DFT results

DFT (PBE) run on Cd2F6KRb (Fm-3m, no. 225) finished: Poisson's ratio (Voigt–Reuss–Hill average) = 0.325, polycrystalline P-wave velocity = 4.431 km/s, speed of sound (shear waves, polycrystal) = 2.255 km/s, θD from the mean sound velocity = 287.0 K
DFT (PBEsol) run on Al4P3Sb (P-43m, no. 215) finished: Poisson's ratio (Voigt–Reuss–Hill average) = 0.276, Vickers hardness (empirical model) = 6.049 GPa, polycrystalline P-wave velocity = 6.587 km/s, speed of sound (shear waves, polycrystal) = 3.665 km/s, θD from the mean sound velocity = 430.7 K
r2SCAN meta-GGA run on alpha-Sn (Fd-3m) finished: Poisson's ratio (Voigt–Reuss–Hill average) = 0.255, Vickers hardness (empirical model) = 3.860 GPa, polycrystalline P-wave velocity = 3.723 km/s, speed of sound (shear waves, polycrystal) = 2.136 km/s, θD from the mean sound velocity = 215.6 K; vs lab value: Debye temperature = 210 K (gray, calorimetric, low-temperature limit); Sn (I41/amd): longitudinal speed of sound = 3380 m/s, or 3.38 km/s (293 K), transverse speed of sound = 1740 m/s; Sn (phase not stated): microindentation hardness = 7.1 kgf/mm² (projected-area hardness from both Knoop diagonals, 0.98 N load, high-purity metal, Knoop indenter); Sn (tetragonal, I41/amd): Poisson's ratio = 0.33 (298 K)
DFT (PBE) run on BaO3Ta (Pm-3m, no. 221) finished: Poisson's ratio (Voigt–Reuss–Hill average) = 0.279, polycrystalline P-wave velocity = 5.886 km/s, speed of sound (shear waves, polycrystal) = 3.260 km/s, θD from the mean sound velocity = 449.1 K
DFT (PBE) run on Li3NbS4 (P-43m) finished: Poisson's ratio (Voigt–Reuss–Hill average) = 0.257, polycrystalline P-wave velocity = 3.419 km/s, speed of sound (shear waves, polycrystal) = 1.955 km/s, θD from the mean sound velocity = 211.8 K
DFT-LDA run on zinc blende BSb finished: Poisson's ratio (Voigt–Reuss–Hill average) = 0.178, Vickers hardness (empirical model) = 13.83 GPa, polycrystalline P-wave velocity = 6.062 km/s, speed of sound (shear waves, polycrystal) = 3.793 km/s, θD from the mean sound velocity = 481.1 K
DFT (PBEsol) run on BaCl3Li (Pm-3m, no. 221) finished: Poisson's ratio (Voigt–Reuss–Hill average) = 0.249, polycrystalline P-wave velocity = 4.314 km/s, speed of sound (shear waves, polycrystal) = 2.494 km/s, θD from the mean sound velocity = 294.2 K
PBE+D3(BJ) run on zinc-blende CdTe (F-43m) finished: Poisson's ratio (Voigt–Reuss–Hill average) = 0.360, polycrystalline P-wave velocity = 3.163 km/s, speed of sound (shear waves, polycrystal) = 1.478 km/s, θD from the mean sound velocity = 151.5 K; vs lab value: Poisson's ratio = 0.41 (zincblende), longitudinal speed of sound = 3.4 km/s (zincblende, 300 K), transverse speed of sound = 1.7 km/s (zincblende, 300 K), Debye temperature = 160 K (cubic)
DFT (PBE) run on AgMo3 (Cmmm) finished: Poisson's ratio (Voigt–Reuss–Hill average) = 0.398, polycrystalline P-wave velocity = 5.003 km/s, speed of sound (shear waves, polycrystal) = 2.059 km/s, θD from the mean sound velocity = 273.9 K
r2SCAN meta-GGA run on cubic perovskite CsCdF3 (Pm-3m) finished: Poisson's ratio (Voigt–Reuss–Hill average) = 0.310, polycrystalline P-wave velocity = 4.324 km/s, speed of sound (shear waves, polycrystal) = 2.268 km/s, θD from the mean sound velocity = 287.8 K; vs lab value: Poisson's ratio = 0.307 (cubic perovskite, 298 K, Hill average of single-crystal elastic constants, ultrasonic pulse), longitudinal speed of sound = 4.226 km/s (perovskite (cubic), 298 K, Hill average from single-crystal constants, ultrasonic pulse), Debye temperature = 284.2 K (perovskite (cubic), 298 K, from elastic constants, from room-temperature elastic constants, Hill average)
PBE+D3(BJ) run on OZn (F-43m, no. 216) finished: Poisson's ratio (Voigt–Reuss–Hill average) = 0.371, polycrystalline P-wave velocity = 5.776 km/s, speed of sound (shear waves, polycrystal) = 2.617 km/s, θD from the mean sound velocity = 383.3 K; vs lab value: OZn (P63mc): longitudinal speed of sound = 6.33 km/s, transverse speed of sound = 3 km/s; OZn (wurtzite, P63mc): Debye temperature = 400 K (300 K); OZn (zincite, P63mc): Poisson's ratio = 0.357
AM05 run on AuCu3-type ScIn3 (Pm-3m) finished: Poisson's ratio (Voigt–Reuss–Hill average) = 0.308, polycrystalline P-wave velocity = 3.735 km/s, speed of sound (shear waves, polycrystal) = 1.968 km/s, θD from the mean sound velocity = 233.3 K
PBE+D3 run on Br8CdNa6 (Fm-3m, no. 225) finished: Poisson's ratio (Voigt–Reuss–Hill average) = 0.258, polycrystalline P-wave velocity = 3.014 km/s, speed of sound (shear waves, polycrystal) = 1.721 km/s, θD from the mean sound velocity = 188.0 K
DFT (PBEsol) run on L12 Al3Y (Pm-3m, no. 221) finished: Poisson's ratio (Voigt–Reuss–Hill average) = 0.183, polycrystalline P-wave velocity = 6.712 km/s, speed of sound (shear waves, polycrystal) = 4.181 km/s, θD from the mean sound velocity = 515.8 K
DFT (PBEsol) run on L12 AuAg3 (Pm-3m) finished: Poisson's ratio (Voigt–Reuss–Hill average) = 0.377, polycrystalline P-wave velocity = 3.728 km/s, speed of sound (shear waves, polycrystal) = 1.659 km/s, θD from the mean sound velocity = 218.2 K
PBE+D3 run on AsGa finished: Poisson's ratio (Voigt–Reuss–Hill average) = 0.238, Vickers hardness (empirical model) = 6.221 GPa, polycrystalline P-wave velocity = 4.815 km/s, speed of sound (shear waves, polycrystal) = 2.823 km/s, θD from the mean sound velocity = 326.6 K; vs lab value: Poisson's ratio = 0.24, Knoop hardness = 750 kgf/mm² (cubic, 298 K), longitudinal speed of sound = 5.12 km/s, transverse speed of sound = 3.35 km/s (single crystal, 300 K, piezoelectrically active shear mode), Debye temperature = 344 K (0 K)